First-principles data

With r2SCAN ΔSCF, we obtain for a low-density a-InGaZnO₄ model with ρ = 5.24 g·cm⁻³ (melt-quench model no. 6, without defects) (remark: such values missed their lab check; a learned potential made the glass) a change in the mean binding-energy difference O 1s less In 3d (relative to crystalline In2O3) of 0.21 eV, a change in the mean binding-energy difference O 1s less Ga 2p (relative to crystalline β-Ga2O3) of -0.21 eV and a change in the mean binding-energy difference O 1s less Zn 2p (relative to crystalline ZnO) of -0.40 eV.